PBEsol ΔSCF on HSE06 geometries predicts that an O atom (bonded to 3 Al at 1.83 to 1.86 Å; 2.4 Å from the defect's centre; 4.7 Å into the amorphous Al2O3 from the interface) at an O vacancy (charge 0; 3.7 Å into the amorphous Al2O3 from the interface) in a stack of amorphous Al2O3 film on amorphous SiO2 (remark: atoms' shifts narrowly missed their lab check; one small model of the interface) has a core-level O 1s binding-energy shift (relative to the same atom without the defect) of 0.13 eV, an initial-state part of the O 1s shift (relative to the same atom without the defect) of 0.30 eV and a final-state (screening) part of the O 1s shift (relative to the same atom without the defect) of -0.17 eV.
HSE06 ΔSCF gives an O atom (bonded to 1 Al at 1.94 Å, 1 Ga at 2.10 Å and 2 Hf at 2.27 to 2.28 Å; bonded to the added Al; 0.9 Å into the amorphous InGa3Zn2O8 from the interface) at Al on Ga's site with added H (charge +1; 1.4 Å into the amorphous InGa3Zn2O8 from the interface) in a stack of amorphous HfO2 on amorphous InGa3Zn2O8 (remark: atoms' shifts narrowly missed their lab check; one small model of the interface) a core-level O 1s binding-energy shift (relative to the same atom without the defect) of 0.26 eV.
PBEsol ΔSCF on HSE06 geometries predicts that an O atom (bonded to 1 C at 1.41 Å and 1 Si at 1.64 Å with an angle of 133°; bonded to the added C; 0.3 Å into the amorphous SiO2 from the interface) at C on Si's site (charge 0; 0.9 Å into the 4H-SiC from the interface) in a stack of SiO2/4H-SiC(11-20) system with nitrogen incorporation (remark: atoms' shifts narrowly missed their lab check; one small model of the interface) has a core-level O 1s binding-energy shift (relative to the mean line inside the amorphous SiO2 without the defect) of -0.34 eV, an initial-state part of the O 1s shift (relative to the mean line inside the amorphous SiO2 without the defect) of 0.40 eV and a final-state (screening) part of the O 1s shift (relative to the mean line inside the amorphous SiO2 without the defect) of -0.74 eV.
r2SCAN ΔSCF predicts that an O atom (neighbours Ga at 1.86 Å (which has 4 O), Zn at 2.03 Å (3 O), In at 2.15 Å (6 O), Zn at 2.45 Å (5 O); 3.5 Å from the defect) at an O vacancy with one H 3.7 Å away (charge -1; as H on metal; the missing O was bonded to 2 In and 2 Zn; the metals nearest to the vacant site are Zn at 1.8 Å, In at 2.0 Å, Zn at 2.3 Å, In at 2.7 Å and In at 3.4 Å) in a-In–Ga–Zn–O with cation ratio In:Ga:Zn = 5:1:6 (remark: not checked against measurements; a learned potential made the glass; it may ionize in a larger cell; metals trap two of the electrons, and in HSE06 such forms are almost never as stable as charge +1; without the cell's charged background, about 0.2 eV higher per unit of positive charge) has a core-level O 1s binding-energy shift (relative to its element's mean in the defect-free film) of -0.44 eV.
HSE06 ΔSCF gives an added O atom (bonded to 1 Ga at 1.89 Å, 1 Zn at 2.02 Å and 2 In at 2.20 to 2.36 Å; 6.4 Å into the amorphous InGa3Zn2O8 from the interface) at interstitial O (charge 0; 6.4 Å into the amorphous InGa3Zn2O8 from the interface) in a stack of amorphous Al2O3 on amorphous InGa3Zn2O8 (remark: atoms' shifts narrowly missed their lab check; one small model of the interface; includes a wider rearrangement of the stack; atoms move off their sites) a core-level O 1s binding-energy shift (relative to the mean line inside the amorphous InGa3Zn2O8 without the defect) of -0.09 eV.
LAK ΔSCF on r2SCAN geometries predicts that an O atom (neighbours In at 2.12 Å (which has 4 O), In at 2.15 Å (6 O), In at 2.32 Å (6 O), In at 2.35 Å (6 O); 3.56 Å from the defect) at interstitial H (charge -1; as H on metal; nearest metals In at 2.0 Å, In at 2.1 Å, In at 2.4 Å, In at 2.8 Å and In at 3.3 Å) in amorphous In2O3 (remark: not checked against measurements; a learned potential made the glass; usually not the lowest form at this charge; without the cell's charged background, about 0.2 eV higher per unit of positive charge) has a core-level O 1s binding-energy shift (relative to its element's mean in the defect-free film) of 0.02 eV.
LAK ΔSCF on r2SCAN geometries predicts that an O atom (neighbours Ga at 1.81 Å (which has 4 O), Ga at 1.86 Å (4 O), In at 2.25 Å (4 O); 2.67 Å from the defect) at an O vacancy holding one H (charge -1; as H on metal; the missing O was bonded to 1 In, 1 Ga and 1 Zn; nearest metals Zn at 1.7 Å, Ga at 1.9 Å, In at 2.6 Å, Ga at 3.0 Å and Ga at 3.4 Å) in amorphous In-Ga-Zn oxide (In:Ga:Zn = 1:2:1) (remark: not checked against measurements; a learned potential made the glass; it may ionize in a larger cell; metals trap two of the electrons, and in HSE06 such forms are almost never as stable as charge +1; without the cell's charged background, about 0.2 eV higher per unit of positive charge) has a core-level O 1s binding-energy shift (relative to its element's mean in the defect-free film) of -0.14 eV.
r2SCAN ΔSCF gives an O atom (of a hydroxyl; neighbours Zn at 1.92 Å (which has 4 O), Zn at 2.04 Å (4 O), In at 2.35 Å (6 O); H at 1.000 Å; 1.0 Å from the defect) at interstitial H (charge -1; as a hydroxyl; nearest metals Zn at 2.3 Å, Zn at 2.4 Å, In at 2.8 Å, Zn at 3.0 Å and In at 3.0 Å) in amorphous InZnO_x (In/Zn = 1/2) (remark: a learned potential made the glass; it may ionize in a larger cell; metals trap two of the electrons, and in HSE06 such forms are almost never as stable as charge +1; without the cell's charged background, about 0.2 eV higher per unit of positive charge) a core-level O 1s binding-energy shift (relative to its element's mean in the defect-free film) of 1.35 eV.
HSE06 ΔSCF on r2SCAN geometries gives an O atom (neighbours Zn at 2.03 Å (which has 4 O), In at 2.14 Å (5 O), In at 2.25 Å (6 O), In at 2.29 Å (6 O); 2.67 Å from the defect) at an O vacancy (charge 0; the missing O was bonded to 3 In and 1 Zn; nearest metals In at 1.7 Å, In at 2.2 Å, Zn at 2.3 Å, In at 2.7 Å and Zn at 3.4 Å) in amorphous InZnO_x (In/Zn = 2/1) (remark: not checked against measurements; a learned potential made the glass; it may ionize in a larger cell) a core-level O 1s binding-energy shift (relative to its element's mean in the defect-free film) of 0.07 eV.
HSE06 ΔSCF on r2SCAN geometries predicts that an O atom (neighbours Zn at 1.92 Å (which has 4 O), Zn at 1.97 Å (4 O), Zn at 2.00 Å (4 O), In at 2.32 Å (6 O)) in a-In–Ga–Zn–O with cation ratio In:Ga:Zn = 5:1:3 (quenched sample no. 5, free of defects) (remark: not checked against measurements; a learned potential made the glass) has a core-level O 1s binding-energy shift (relative to its element's mean in the defect-free film) of -0.08 eV.
PBEsol ΔSCF on r2SCAN+rVV10 geometries predicts that an O atom (in O2; bonded to O, and to C of the surface) of reacted O2 (turned into CH3O2 (with CH3 from the slab, on Si)) on a-SiO2 capped with 2.1 trimethylsiloxy and 2.1 OH groups per nm² (coverage 0.69 × 10¹⁴ cm⁻²) (remark: not checked against measurements; one small patch, and a learned potential made the glass; the surface is metastable, as it has a lower form; other products may be lower; less sure, as electrons probably drifted into a level that the hole pulls down) has a core-level O 1s binding-energy shift (relative to O bonded to 2 H in gaseous H2O) of -1.34 eV.
r2SCAN ΔSCF gives the O atom (of those within 4 Å) whose 1s level changes most at an O vacancy (charge +2) in amorphous InZnO_x (In/Zn = 5/1) (remark: not checked against measurements; a learned potential made the glass; without the cell's charged background, about 0.2 eV higher per unit of positive charge; some sites aren't minima in HSE06; some sites include a lasting rearrangement of the glass) a core-level O 1s binding-energy shift (relative to its element's mean in the defect-free film, mean over the 13 sites where it's bonded to 4 In) of 0.44 eV.